5-layer stack of MoS2 in AbA BaB CbC BcB CbC stacking, stacking order: bottom → top, anions: uppercase / rev-vdW-DF2 with spin-orbit coupling (remark: not checked against measurements) / mean electrostatic potential at layer 2's atoms minus layer 1's (from the bottom) 10.3 mV / mean electrostatic potential at layer 3's atoms minus layer 2's (from the bottom) 62.0 mV / mean electrostatic potential at layer 4's atoms minus layer 3's (from the bottom) -0.4 mV / mean electrostatic potential at layer 5's atoms minus layer 4's (from the bottom) -8.7 mV
a 5-layer stack of BN in Ab Ca Ab Ca Ab stacking, sites lettered from the bottom, anions in capitals / optB86b-vdW (remark: not checked against measurements) / mean electrostatic potential at layer 2's atoms minus layer 1's (from the bottom) -112.4 mV / mean electrostatic potential at layer 3's atoms minus layer 2's (from the bottom) 135.2 mV / mean electrostatic potential at layer 4's atoms minus layer 3's (from the bottom) -135.2 mV / mean electrostatic potential at layer 5's atoms minus layer 4's (from the bottom) 112.4 mV
5-layer stack of WSe2 in AbA CaC AcA CaC AcA stacking, stacking order: bottom → top, anions: uppercase / r2SCAN+rVV10 (remark: not checked against measurements) / mean electrostatic potential at layer 2's atoms minus layer 1's (from the bottom) 53.6 mV / electron transfer upward from layer 1 to layer 2 -1.49 ×10¹² cm⁻² / mean electrostatic potential at layer 3's atoms minus layer 2's (from the bottom) 0.6 mV / electron transfer upward from layer 2 to layer 3 0.01 ×10¹² cm⁻² / mean electrostatic potential at layer 4's atoms minus layer 3's (from the bottom) -0.2 mV / electron transfer upward from layer 3 to layer 4 0.00 ×10¹² cm⁻²
5-layer stack of WS2 in AbA CaC BcB CaC AcA stacking, stacking order: bottom → top, anions: uppercase / HSE06 on r2SCAN+rVV10 geometries (remark: not checked against measurements) / mean electrostatic potential at layer 2's atoms minus layer 1's (from the bottom) 54.7 mV / mean electrostatic potential at layer 3's atoms minus layer 2's (from the bottom) 49.5 mV / mean electrostatic potential at layer 4's atoms minus layer 3's (from the bottom) -49.6 mV / mean electrostatic potential at layer 5's atoms minus layer 4's (from the bottom) -6.7 mV
4-layer stack of H-MoTe2 in AbA CaC AbA BaB stacking, stacking order: bottom → top, anions: uppercase / LDA (remark: not checked against measurements) / mean electrostatic potential at layer 2's atoms minus layer 1's (from the bottom) 75.1 mV / mean electrostatic potential at layer 3's atoms minus layer 2's (from the bottom) -61.5 mV / mean electrostatic potential at layer 4's atoms minus layer 3's (from the bottom) -15.6 mV